{"formula": "AuC6", "sg": "P6/mmm", "xc": "PBEsol", "lowest zone-centre optic mode frequency (negative when imaginary) [cm⁻¹]": -56.89}
{"formula": "CdHgZnS3", "sg": "P3m1", "case": "+2% (0001) biaxial strain, out-of-plane dimension fixed", "xc": "Stillinger-Weber (force field)", "lowest zone-centre optic mode frequency (negative when imaginary) [cm⁻¹]": 50.35}
{"formula": "RuNi", "sg": "P4/mmm", "case": "-1.5% [100] uniaxial strain", "xc": "LDA", "lowest zone-centre optic mode frequency (negative when imaginary) [cm⁻¹]": 185.6}
{"formula": "GeV4C4Sn", "sg": "Imm2", "xc": "MACE-MPA-0 (machine-learned potential)", "lowest zone-centre optic mode frequency (negative when imaginary) [cm⁻¹]": 43.62}